At the RPBE on rescaled PBEsol geometries level, the (20-21) Co surface in P63/mmc (unreconstructed stepped surface, (10-11) terraces with closely spaced top two planes, edge termination second lowest in PBEsol energy, with 6-fold coordinated Co as its least coordinated atom) (remark: not checked against measurements) shows a work function of 4.2 eV. Experimentally, Co (phase not stated) has a work function of 5 eV (clean surface in vacuum).